Calculations on niobium disulfide in P-3m1, #164 with PBE+D3(BJ) yield a density of states within about 0.2 eV of the Fermi energy of 0.534 states/eV per atom and a Fermi-surface average of v_F of 4.900 10⁵ m/s.

With HSE06@PBE, we obtain for the (100) surface of β-Ga2O3 in C2/m (5.9 Å film) an E_vac − E_VBM of 8.34 eV.

Calculations on the Th-Co compound ThCo2 in P6/mmm, #191 with r2SCAN yield a density of states within about 0.4 eV of the Fermi energy of 1.349 states/eV per atom.

Calculations on the (001) surface of γ-TiCu in P4/nmm (11.7 Å film) with PBEsol yield an average nearest-neighbor distance of 2.559 Å, a slab thickness between the outermost nuclei of 9.857 Å and a minimum interatomic distance of 2.524 Å.

Calculations on LiAg2 in P2/m with LDA yield an a of 4.684 Å, a b of 2.857 Å, a c-axis length of 6.838 Å, a volumetric mass density of 8.215 g/cm³, an average nearest-neighbor distance of 2.668 Å and a β (conventional cell) of 100.4 degrees.

Calculations on a sheet of HfTaSe4 in P2/m (2 layers) with PBE+D3(BJ) yield an average nearest-neighbor distance of 2.615 Å, a vertical height h between the lowest and highest atoms of 9.389 Å and an average interlayer distance d of 6.106 Å.

Calculations on lead silicide (PbSi5) in C2/m, #12 with PBEsol yield a V/N of 22.7 Å^3/atom.

With PBEsol, we obtain for the (10-10) surface of ZrTa2C3 in P-3m1 (5.5 Å film) a vacuum work function of 4.56 eV.